Calculated properties

Q: What does LAK give for C-site S (SC) (next to 4 Si) in ordered Ge₀.₅Si₂.₅C [P3m1] (1 of 8 replaced) (remark: doubtful: it includes the strain energy of another functional's geometry)?
A: The energy of substitution is -1.07 eV.

Q: What does LDA give for Te-site Cl (ClTe) in hexagonal PdTe (1 of 16 replaced) (remark: doubtful: it includes the strain energy of another functional's geometry)?
A: The energy of substitution is 0.05 eV.

Q: What does r²SCAN give for As-site Si (SiAs) in Tl₂CuAsO₄ [P2₁] (1 of 4 replaced)?
A: The energy of substitution is -4.08 eV.

Task: estimate the GGA-PBEsol result for Ga-site Ge (GeGa) (next to 2 N) in Ga₃NAs₂ [C222₁] (1 of 12 replaced) (remark: doubtful: it relaxed to a cell whose proportions differ from the given one's by over 8%).
Answer: energy of substitution 1.32 eV

Q: What does SevenNet-l3i5+D3(BJ) (machine-learned potential) give for Ti-site Sc (ScTi) (site 3 of 3) in PbTi₃O₇ [P2₁/m] (1 of 12 replaced)?
A: The energy of substitution is 0.03 eV.

Q: What does PET-OMat-S (machine-learned potential) give for Ga substituting for Si in gamma-Y2Si2O7 [P21/c] (1 in 8)?
A: The energy of substitution is 4.53 eV.

Task: estimate the MACE-MPA-0 (machine-learned potential) result for Sr-site Na (NaSr) in SrCaHgP₂ [Cmc2₁] (1 of 6 replaced).
Answer: energy of substitution 1.71 eV

Q: What does r2SCAN+SOC give for Ga-site Zn (ZnGa) in Sc₆Ga₂N [Fm3̄m] (1 of 8 replaced)?
A: The energy of substitution is 0.76 eV.

Q: What does r2SCAN+rVV10 give for Pt substituting for Ni in NiZrGeAs [P4/nmm] (1 in 8)?
A: The energy of substitution is 0.33 eV.

Q: What does MACE-MPA-0 (machine-learned potential) give for In-site Nb (NbIn) in Bi2Te3-type In₂Te₃ (1 of 14 replaced) (remark: doubtful: it includes the strain energy of another functional's geometry)?
A: The energy of substitution is -0.27 eV.

Task: estimate the HSE result for Ag substituting for Ti in Hf3Ti2C5 [C2/m] (1 in 6) (remark: doubtful: it includes the strain energy of another functional's geometry).
Answer: energy of substitution 7.68 eV

Q: What does GGA-PBEsol give for I-site S (SI) (site 2 of 2) in ordered NaBr₀.₂I₀.₈ [I4/mmm] (1 of 12 replaced)?
A: The energy of substitution is 2.61 eV.

Q: What does HSE give for Si-site Ge (GeSi) in SrPt₂CuSi₂ [P3̄m1] (1 of 8 replaced)?
A: The energy of substitution is 0.28 eV.

Task: estimate the LDA result for Al-site Pb (PbAl) (3-fold site) in YAl₃C₃ [P6₃/mmc] (1 of 18 replaced) (remark: doubtful: it includes the strain energy of another functional's geometry).
Answer: energy of substitution 4.48 eV

Q: What does rev-vdW-DF2 give for In substituting for Si in Hf4SiN2 [Cmcm] (1 in 4) (remark: doubtful: it includes the strain energy of another functional's geometry)?
A: The energy of substitution is 1.97 eV.

Task: estimate the PET-OMat-S (machine-learned potential) result for Au-site Hg (HgAu) in KAuSe [Cmcm] (1 of 8 replaced) (remark: doubtful: it relaxed to a cell whose proportions differ from the given one's by over 8%).
Answer: energy of substitution 0.91 eV